- clean C54-TiSi$_2$(001), reaction HfCl4 → HfCl3* + Cl* at a full inhibitor layer of acetic acid (bound by AcOH → C2H3O2* + H*; 3.2 per nm²), supercell area 1.57 nm², p$_{gas}$ = 10 Pa: transition-state theory on rev-vdW-DF2//r2SCAN+rVV10 (remark: not checked against measurements; from a constrained structure, not a true saddle; the product can fall back, so it assumes a further step that takes 1 s; the slab has a lower form; with estimated vibrations) log10 of the net rate per site in s⁻¹, ignoring competing reactions (150 °C) -2.7, log10 of the net rate per site in s⁻¹, ignoring competing reactions (250 °C) -2.7, log10 of the net rate per site in s⁻¹, ignoring competing reactions (350 °C) -4.3
- amorphous SiO2 with 4.1 OH per nm², reaction C11H19O2* + H2 → Hthd + H* at a full inhibitor layer of 2,2,6,6-tetramethyl-3,5-heptanedione (enol) (bound by Hthd + OH* → C11H19O2* + H2O; 1.4 per nm²), 1.45 nm² cell, gas at 10 Pa: transition-state theory on rev-vdW-DF2//r2SCAN+rVV10 (remark: r2SCAN+rVV10 missed its lab check on layers' densities and losses; one patch of a glass that a learned potential made; the loss may only thin the layer; the reference surface relaxed to a lower form; the slab has a lower form) log10 of the net rate per site in s⁻¹, ignoring competing reactions (150 °C) -20.1, log10 of the net rate per site in s⁻¹, ignoring competing reactions (250 °C) -15.8, log10 of the net rate per site in s⁻¹, ignoring competing reactions (350 °C) -12.9, log10 of the net rate per site in s⁻¹, ignoring competing reactions (450 °C) -10.8
- bare molybdenum(110), reaction MoO2Cl2 → MoOCl2* + O* at a full inhibitor layer of 1-hexyne (bound by BuCCH → C6H9* + ½ H2; 5.9 per nm²), less one molecule per cell,, supercell area 1.54 nm², p$_{gas}$ = 10 Pa: transition-state theory on optB88-vdW//r2SCAN+rVV10 (remark: not checked against measurements; from a constrained structure, not a true saddle; other bonds change too; the top may be a constrained point on the way into the layer; with estimated vibrations) log10 of the net rate per site in s⁻¹, ignoring competing reactions (250 °C) 2.9, log10 of the net rate per site in s⁻¹, ignoring competing reactions (400 °C) 2.1, log10 of the net rate per site in s⁻¹, ignoring competing reactions (550 °C) 1.7
- amorphous Al$_2$O$_3$ film surface with an areal OH density of 7.2/nm², reaction MoCl5 → MoCl4* + Cl* at a full inhibitor layer of dichlorodimethylsilane (bound by SiMe2Cl2 + H* → SiC2H6Cl* + HCl; 3.6 per nm²), less one molecule per cell,, supercell area 1.11 nm², p$_{gas}$ = 10 Pa: transition-state theory on HSE06-D3(BJ)//r2SCAN+rVV10 (remark: not checked against measurements; in the adsorbed product the ligand only bridges to the surface; one patch of a glass that a learned potential made; the product can fall back, so it assumes a further step that takes 1 s; the slab has a lower form; with estimated vibrations) log10 of the net rate per site in s⁻¹, ignoring competing reactions (250 °C) -12.2, log10 of the net rate per site in s⁻¹, ignoring competing reactions (400 °C) -12.6, log10 of the net rate per site in s⁻¹, ignoring competing reactions (550 °C) -12.8
- m-ZrO$_2$($\bar{1}$11) hydroxylated with 4.5 bridging OH nm⁻², reaction O-H* + Ru(EtCp)(NC4H4) → O-Ru(EtCp)* + pyrrole (Ru(EtCp)(NC4H4) = (ethylcyclopentadienyl)(pyrrolyl)ruthenium), supercell area 1.33 nm², p$_{gas}$ = 10 Pa: transition-state theory on ωB97M-V//r2SCAN+rVV10 (remark: r2SCAN+rVV10 missed its lab check on sticking probabilities; a higher saddle may lie on the way; a lower path may exist) log10 of the net rate per site in s⁻¹, ignoring competing reactions (150 °C) -8.3, log10 of the net rate per site in s⁻¹, ignoring competing reactions (250 °C) -4.1, log10 of the net rate per site in s⁻¹, ignoring competing reactions (350 °C) -2.2, log10 of the net rate per site in s⁻¹, ignoring competing reactions (450 °C) -1.9
- non-crystalline Si$_3$N$_4$ with 4.3 surface NH$_2$ and 4.3 surface NH per square nanometer, reaction [C4H8O]* + Mo(PhEt)2 → [C4H8O]Mo(PhEt)* + PhEt (Mo(PhEt)2 = bis(ethylbenzene)molybdenum) at a full inhibitor layer of butanal (bound by butanal → C4H8O*; 0.9 per nm²), supercell area 1.16 nm², p$_{gas}$ = 10 Pa: transition-state theory on optB88-vdW//r2SCAN+rVV10 (remark: not checked against measurements; crowded by its periodic images; from a constrained structure, not a true saddle; its edge-sharing tetrahedra may be unusually reactive; one patch of a glass that a learned potential made; the slab has a lower form; with estimated vibrations) log10 of the net rate per site in s⁻¹, ignoring competing reactions (150 °C) -13.5, log10 of the net rate per site in s⁻¹, ignoring competing reactions (250 °C) -10.8, log10 of the net rate per site in s⁻¹, ignoring competing reactions (350 °C) -9.5
- bare platinum(111), reaction Ru(tmm)(CO)3 → Ru(tmm)(CO)2* + CO* (Ru(tmm)(CO)3 = tricarbonyl(trimethylenemethane)ruthenium) at a full inhibitor layer of (dimethylamino)trimethylsilane (bound by SiMe3(NMe2) → SiC5H14N* + ½ H2; 1.8 per nm²), supercell area 1.67 nm², p$_{gas}$ = 10 Pa: transition-state theory on rev-vdW-DF2//r2SCAN+rVV10 (remark: not checked against measurements; from a constrained structure, not a true saddle; the inhibitors move aside, over an unknown barrier; the top may be a constrained point on the way into the layer; with estimated vibrations) log10 of the net rate per site in s⁻¹, ignoring competing reactions (150 °C) -10.4, log10 of the net rate per site in s⁻¹, ignoring competing reactions (250 °C) -8.7, log10 of the net rate per site in s⁻¹, ignoring competing reactions (350 °C) -7.6
- amorphous InGaZnO$_4$ film surface with an areal OH density of 6.9/nm², reaction HfCl4 → HfCl3* + Cl* at a full inhibitor layer of (dimethylamino)trimethylsilane (bound by SiMe3(NMe2) + H* → SiC3H9* + C2H7N; 3.4 per nm²), less one molecule per cell,, supercell area 1.16 nm², p$_{gas}$ = 10 Pa: transition-state theory on rev-vdW-DF2//r2SCAN+rVV10 (remark: not checked against measurements; from a constrained structure, not a true saddle; one patch of a glass that a learned potential made; the product can fall back, so it assumes a further step that takes 1 s; the slab has a lower form; the top may be a constrained point on the way into the layer; with estimated vibrations) log10 of the net rate per site in s⁻¹, ignoring competing reactions (150 °C) 0.5, log10 of the net rate per site in s⁻¹, ignoring competing reactions (250 °C) -0.3, log10 of the net rate per site in s⁻¹, ignoring competing reactions (350 °C) -2.3
- bare Ru(0001), reaction [C5H14NSi]* + CoCp(CO)2 → C5H5* + [C5H14NSi]Co(CO)2* (CoCp(CO)2 = dicarbonyl(cyclopentadienyl)cobalt) at a full inhibitor layer of (dimethylamino)trimethylsilane (bound by SiMe3(NMe2) → SiC5H14N* + ½ H2; 1.9 per nm²), 1.57 nm² cell, gas at 10 Pa: transition-state theory on rev-vdW-DF2//r2SCAN+rVV10 (remark: not checked against measurements; from a constrained structure, not a true saddle; with estimated vibrations) log10 of the net rate per site in s⁻¹, ignoring competing reactions (150 °C) -27.4, log10 of the net rate per site in s⁻¹, ignoring competing reactions (250 °C) -22.5, log10 of the net rate per site in s⁻¹, ignoring competing reactions (350 °C) -19.5
- Mo native oxide, modeled as a-MoO$_3$ with 4.1 OH/nm², reaction O-[C3H9Si]* + MoO2Cl2 → O-MoOCl2(O[C3H9Si])* at a full inhibitor layer of (dimethylamino)trimethylsilane (bound by SiMe3(NMe2) + H* → SiC3H9* + C2H7N; 2.7 per nm²), supercell area 1.46 nm², p$_{gas}$ = 10 Pa: transition-state theory on optB88-vdW//r2SCAN+rVV10 (remark: not checked against measurements; from a constrained structure, not a true saddle; one patch of a glass that a learned potential made; the product can fall back, so it assumes a further step that takes 1 s; with estimated vibrations) log10 of the net rate per site in s⁻¹, ignoring competing reactions (250 °C) -10.7, log10 of the net rate per site in s⁻¹, ignoring competing reactions (400 °C) -11.5, log10 of the net rate per site in s⁻¹, ignoring competing reactions (550 °C) -12.0
- bare W(110), reaction Hf(NMe2)4 → C8H23HfN4* + H* (by C-H scission; Hf(NMe2)4 = tetrakis(dimethylamido)hafnium) at a full inhibitor layer of chlorotrimethylsilane (bound by SiMe3Cl → SiC3H9* + Cl*; 2.0 per nm²), less one molecule per cell,, 1.48 nm² cell, gas at 10 Pa: transition-state theory on optB88-vdW//r2SCAN+rVV10 (remark: not checked against measurements; an unconfirmed saddle; assumes that the H is carried off; the inhibitors move aside, over an unknown barrier; with estimated vibrations) log10 of the net rate per site in s⁻¹, ignoring competing reactions (150 °C) 4.1, log10 of the net rate per site in s⁻¹, ignoring competing reactions (250 °C) 4.1, log10 of the net rate per site in s⁻¹, ignoring competing reactions (350 °C) 4.0
- bare copper(111), reaction [C2H3O2]* + Hf(NMe2)4 → NMe2* + [C2H3O2]Hf(NMe2)3* (Hf(NMe2)4 = tetrakis(dimethylamido)hafnium) at a full inhibitor layer of acetic acid (bound by AcOH → C2H3O2* + ½ H2; 6.7 per nm²), supercell area 1.48 nm², p$_{gas}$ = 10 Pa: transition-state theory on rev-vdW-DF2//r2SCAN+rVV10 (remark: not checked against measurements; a lower path may exist; from a constrained structure, not a true saddle; the final products' energy is unknown; with estimated vibrations) log10 of the net rate per site in s⁻¹, ignoring competing reactions (150 °C) -36.3, log10 of the net rate per site in s⁻¹, ignoring competing reactions (250 °C) -30.4, log10 of the net rate per site in s⁻¹, ignoring competing reactions (350 °C) -26.4